trigonal HfVS2Se2 [P-3m1, trigonal]
functional: rVV10
net spin moment: 0.17 μB/atom

cubic VFe3 [Pm-3m, cubic]
functional: DFT (LDA)
net spin moment: 0.57 μB/atom

NbTiMoS6 [P3m1], +1% biaxial strain in the (0001) plane
functional: r2SCAN+D3(BJ)
volume: 19.0 Å³/atom

tetragonal Ir4MgZnHf2 [I4/mmm, tetragonal]
functional: DFT (LDA)
density of states N(E) averaged over approximately E_F ± 0.2 eV: 0.161 states/eV per atom

rhombohedral Ag6Co [R-3, rhombohedral]
functional: DFT-r2SCAN
volume: 16.6 Å³/atom

hexagonal LiS (dilithium disulfide) [P63/mmc, hexagonal], (0001) biaxial strain, ε_∥ = +4.5%, ε_⊥ = 0
functional: DFT-HSE06
CBM effective mass: 0.71 m0

tetragonal VCo4Ga3 [I4/mmm, tetragonal]
functional: DFT-PBEsol
density of states N(E) averaged over approximately E_F ± 0.2 eV: 0.500 states/eV per atom
spin polarisation of the electronic states near the Fermi level: 58.21 %
largest local spin magnetic moment μ_spin: 0.581 μB
magneto-crystalline anisotropy energy per atom (positive values indicate an easy axis): 0.005 meV per atom
magnetocrystalline anisotropy energy density (positive for an easy axis): 0.063 MJ/m³
orbital moment m_orb of the most strongly magnetic element: 0.013 μB

PtCu3Al [Imm2]
functional: DFT-PBEsol
compression modulus: 175 GPa

monoclinic NbWGe2Si2 [C2/m, monoclinic]
functional: DFT-PBEsol
volume: 14.6 Å³/atom

monoclinic In4Al2NSb5 [Pm, monoclinic]
functional: DFT-HSE06
remark: doubtful: it includes the strain energy of another functional's geometry
formation energy: -0.05 eV per atom

hexagonal HfTe2 (hafnium(IV) telluride) [P63mc, hexagonal]
functional: DFT-r2SCAN
density of states N(E) averaged over approximately E_F ± 0.2 eV: 0.189 states/eV per atom

tetragonal PuAl [P4/mmm, tetragonal]
functional: DFT-r2SCAN
net spin moment: 2.87 μB/atom

cubic Ti3IrN [Pm-3m, cubic]
functional: vdW-DF-C09
density of states N(E) averaged over approximately E_F ± 0.2 eV: 0.760 states/eV per atom

trigonal ordered Ti1.5Hf1.5C2 [P3m1, trigonal]
functional: HSE03
density of states N(E) averaged over approximately E_F ± 0.2 eV: 0.267 states/eV per atom

Pd2Cu2Sn [C2/m]
functional: DFT-r2SCAN
volume: 14.8 Å³/atom

trigonal MgMnTeO6 [P312, trigonal], 2 GPa
functional: DFT-PBEsol
remark: not the ground state
unit-cell parameter a: 4.957 angstrom
unit cell dimension c: 4.485 angstrom
crystal density: 5.270 g cm⁻³
mean NN distance: 1.920 angstrom
minimum first-shell distance around Mg: 2.130 angstrom
maximum distance from Mg to its first-shell neighbors: 2.130 angstrom